DFT results

rev-vdW-DF2//r2SCAN+rVV10 gives EtCOOH adsorbed on amorphous Al2O3 with 7.2 OH per nm² (coverage 0.90 per nm², intact) (remark: not checked against measurements; one small patch, and a learned potential made the glass; the surface is metastable, as it has a lower form) an E$_{ads}$ (negative for stable adsorption) of -1.33 eV.
rev-vdW-DF2//r2SCAN+rVV10 gives tBuNHNH2 adsorbed on α-cristobalite SiO2(101) with 4.9 single silanols per nm² (coverage 0.61 per nm², intact) (remark: the same calculation in r2SCAN+rVV10 missed its lab check) an E$_{ads}$ (negative for stable adsorption) of -0.99 eV.